First-principles data

the planar-constrained layered hexagonal phase of Al0.67Sc0.33N with 2.08% of the cations replaced by Mg and 2.08% of the anions by O (stress-free, one quasi-random Al31Sc16MgN47O cell) was studied in LDA (remark: not checked against measurements), where its relative energy with respect to the wurtzite phase equals 27.7 meV per formula unit.

Within rev-vdW-DF2, the reaction CH3C(CH3)O* + O* → CH3C(CH2)O* + OH* on Cu(111) (remark: not checked against measurements) is found to have a ΔEr (each adsorbed species calculated separately) of -0.28 eV.

Zn in place of one Ta atom 4.0 Å below the Al-terminated Al3Ta(110) surface was studied in rev-vdW-DF2 (remark: this method missed its lab check on pure metals), where its Zn_Ta defect formation energy with chemical potentials from solid Zn and solid Ta equals 1.78 eV.

[Ge(H3SiO4)2(OH)2](aq) (tetrahedral, singlet, ligand bound by 2 O, protonated at O ×6; ligand, in any protonation state: silicate) was studied in B3LYP-D4/C-PCM with 12 explicit outer waters, where its average distance from germanium to the oxygen donor atoms of the ligand equals 1.764 Å, its mean Ge–O(hydroxido) bond length equals 1.762 Å, its number of hydrogen bonds donated to outer-sphere water molecules equals 7 and its number of hydrogen bonds accepted from outer-sphere water molecules equals 4.

Within PBEsol, S on Ta's site in theta-TaN (space group P-6m2) (remark: a doubtful electronic state; not checked against measurements) is found to have a relaxation volume of 1.4 Å3, a slope of the defect formation energy versus biaxial strain in the (001) plane (tensile positive) of -72 meV/% and a strain coefficient of the formation energy for uniaxial stress along [100], tension positive of -25 meV/%.

tetragonal (P42/nmc) Hf0.5Zr0.5O2 with Al on 6.25% of the cation sites and Ta on 6.25% of the cation sites (stress-free, one quasi-random Hf14Zr14Al2Ta2O64 cell) was studied in HSE06 (remark: not checked against measurements; the tetragonal cell is distorted, and is tetragonal only on average), where its ⟨ε∞⟩ equals 4.44.

fluorine substituting for oxygen in amorphous indium gallium zinc oxide (In:Ga:Zn = 1:3:6) (at an O site originally bonded to Zn at 1.93 Å, Zn at 1.98 Å, Zn at 2.00 Å, Zn at 2.11 Å) was studied in DD-PBE0 (remark: a learned potential made the glass; not checked against measurements; one site in one model), where its O vacancy filling energy relative to ½F2 (q = 0 empty, q = +1 filled, EF at the CBM, negative if exothermic) equals -3.87 eV and its O vacancy filling energy relative to ½F2 (q = +2 empty, q = +1 filled, EF at the CBM, negative if exothermic) equals -5.89 eV.

Within HISS + transition-state theory with a kT/h prefactor, Si dangling bond (Ge, O, Si back bonds) near the interface in HfO2/SiO2/Si0.75Ge0.25(001) strained to match Si (0.6 Å into the Si0.75Ge0.25 from interface 1, the upper (001) face of Si0.75Ge0.25 against SiO2, total charge 0, reaction: Si-F + H2O → Si-OH + HF) (remark: one path at one site in one model; the molecule starts bonded to another atom; more than one step, with one saddle converged; not checked against measurements) is found to have a log10 of the zero-point-energy-corrected forward reaction frequency in Hz (s⁻¹) at 125 °C of -30.7 and a log10 of the zero-point-energy-corrected forward reaction frequency in Hz (s⁻¹) at 400 °C of -12.6.

A C atom (in a molecule with no bond to the surface; bonded to H and 2 C; one of 4 alike) of intact adsorbed benzotriazole on amorphous SiO2 surface at a coverage of 4.1 OH per nm² (coverage 0.69 per nm²) was studied in r2SCAN+rVV10 (remark: one small patch, and a learned potential made the glass; the surface is metastable, as it has a lower form), where its internuclear distance of the carbon-hydrogen bond equals 1.08 Å, its minimum C–C bond length equals 1.38 Å, its length of the longest carbon–carbon bond equals 1.41 Å and its height relative to the topmost heavy atom of the surface before adsorption equals -1.4 Å.

Within RPBE//rev-vdW-DF2, the reaction Ru(cymene)(chd)* → Ru(cyclo[C(C(CH3)2)CHCHC(CH3)CHCH])(chd)* + H* on Ru(0001) precovered with 5.7 NH per nm² (1.59 nm² cell, chd: 1,3-cyclohexadiene, cymene: p-cymene) (remark: the barrier may be too high, as the path starts above the reactants' lowest state; any barrier to entering the layer is left out) is found to have a saddle-point energy with respect to the gaseous reactant of 2.90 eV.

An O atom (bonded to 4 Zn; 2.89 Å from the defect) at an O vacancy (charge +2; the missing O was bonded to 2 In and 2 Zn; nearest metals In at 1.8 Å, Zn at 2.2 Å, Zn at 2.5 Å, In at 2.9 Å and Zn at 3.2 Å) in amorphous In-Zn-O with In:Zn = 1:5 was studied in LAK on r2SCAN geometries (remark: such values missed their lab check; a learned potential made the glass), where its ¹⁷O quadrupole coupling constant (C_Q) equals -2.00 MHz.

An ordered monolayer of the thiol C10H5F17S (R-SH → RS* + H*, R = 1H,1H,2H,2H-perfluorodecyl, H* on a surface anion) on clean TiO2 anatase (101) (2.07 molecules per nm², 2 per cell) was studied in optB88-vdW on rev-vdW-DF2 geometries (remark: not checked against measurements; protons moved, so the layer isn't quite the equation's product), where its grafting energy per molecule from the vapour onto the ungrafted surface (favourable when negative) equals -1.99 eV.